Crystal  Method  Work of separation [J/m²]  Closest atomic contact across the interface [Å]  Dipole potential step across the interface [eV]
Bi2Se3 (0001)/NaYS2 (0001) stack  r2SCAN+rVV10  0.338  3.11  0.925